Computed values

Q: What does DFT-r2SCAN give for Tb4PtGa12 (Im-3m)?
A: The energy below which phonons contribute half of the electrical resistivity at 77 K is 12 meV.

Task: estimate the HSE06+SOC result for holes in F₆PdZn (R3̄).
Answer: (PF/τ)_max (300 K) 19 ×10¹⁰ W/(m K² s), (PF/τ)_max (600 K) 23 ×10¹⁰ W/(m K² s) and (PF/τ)_max (900 K) 22 ×10¹⁰ W/(m K² s)